[r²SCAN+rVV10] MgZn7Te8 (space group F-43m): shear modulus = 23 GPa, Young's modulus = 59 GPa
[Boltzmann equation in r²SCAN+U, with Li's mass set to 63.5] LiMnVO4 (space group Cmcm), temperature: 300, mass of: Li, mass: 63.5 (remark: without scattering by spins): lattice thermal conductivity along b at 300 K by the Boltzmann equation in r2SCAN+U, with one element's mass changed = 3.51 W/(m K), lattice thermal conductivity along c at 300 K by the Boltzmann equation in r2SCAN+U, with one element's mass changed = 4.32 W/(m K)